Calculated properties

Formula & Symmetry & Functional & Result \\
\hline
trigonal ordered Ba0.5Sr0.5PtAs & P-3m1, trigonal & r2SCAN & density 8.52 g/cm³; atomization energy per atom 4.63 eV/atom; D(EF) 0.71 per eV per atom \\
Lu2MgS4 thiospinel & - & PBE & bulk modulus 65 GPa \\